Simulation summary

crystal & symmetry & system & theory & remark & ²⁵Mg NQCC [MHz] & ∫(ρ↑ − ρ↓) dV over the atom's Voronoi cell [electrons] \\
\hline
MgO & Fm$\bar{3}$m, cubic & Li substituting for Mg (LiMg), charge +1, spin 1, about Cs symmetry, nucleus: Mg with 6 O at 2.01 to 2.23 Å, 2.23 Å from the atom with the most spin, mean of 2 alike & PBEsol on HSE06 geometries & HSE06, which gave the structure, may spread the hole too far & 1.86 & 0.003 \\